orthorhombic Mg3RuPd2InGe2 [Amm2] by PET-OMat-S (machine-learned potential) => G_VRH 33.05 GPa, aggregate Young's modulus Y (VRH) 88.58 GPa, maximum zone-centre vibrational frequency of the computational cell 279.7 cm-1, formation energy referenced to the P-62m phases of Mg3RuPd2Ge3 and Mg3RuPd2In3 -5.164 meV per atom, Poisson's ratio νH in the Hill approximation 0.340, vL (polycrystal) 4.439 km s⁻¹
Ga2Al3AsSb4 [Cm] by PET-OMat-S (machine-learned potential) => compression modulus 49 GPa
monoclinic In2GaP2Sb [Cm], (010) facet, slab thickness = 4.2 Å by r2SCAN+SOC => VBM depth below vacuum 5.38 eV
GdCu2In, film with its surfaces parallel to the (110) planes, approximately 9 Å thick by HSE => DOS within ~0.2 eV of EF 0.453 states/eV per atom, spin polarization ratio near the Fermi energy -7.20 %, largest local spin magnetic moment μ_spin 7.169 μ_B
cubic K2LiCrF6 [Fm-3m], point defect Zn_Cr, 1-in-4 replacement by PBEsol+DMFT => largest local d moment surviving at long times in the paramagnet 2.921 μ_B, highest instantaneous on-site magnetic moment of the d electrons 3.022 μ_B
Mg6Pd2AlGa [Pmm2] by BEEF-vdW (remark: doubtful: it relaxed to a cell whose proportions differ from the given one's by over 8%) => DOS within ~0.4 eV of EF 0.345 states/eV per atom, formation energy referenced to the Pmmn phases of Mg3PdGa and Mg3PdAl 1.116 meV per atom
tetragonal zircon BiVO4 [I41/amd], Cd substituting for Bi, 1 in 6 by MGGAC => theoretical largest gap near EF 2.559 eV, theoretical occupied-unoccupied gap 0.000 eV
tetragonal Y4ScCu5 [P4/mmm] by GGA-PBEsol => C33 128.7 GPa, C44 42.01 GPa, Poisson's ratio νH in the Hill approximation 0.291, vL (polycrystal) 4.667 km s⁻¹, speed of sound (shear waves, polycrystal) 2.536 km s⁻¹, θD from elastic constants 313.9 K
monoclinic AlIn3Ga4P6Sb2 [Pm] by GGA-PBEsol => formation energy referenced to the R3m phases of In2Ga2P3Sb and Al2Ga2P3Sb 1.292 meV per atom
Rb2AuBr4 [P4/mmm] by vdW-DF3-opt1 => enthalpy of formation -1.33 eV/atom
hexagonal NbW3S6Se2 [P-6m2] by PBEsol+DMFT => largest local d moment surviving at long times in the paramagnet 0.227 μ_B, highest instantaneous on-site magnetic moment of the d electrons 1.706 μ_B
tetragonal BaBiS2F [P4/nmm], (101) facet, slab thickness = 11.8 Å by HISS => theoretical lowest direct bandgap 1.071 eV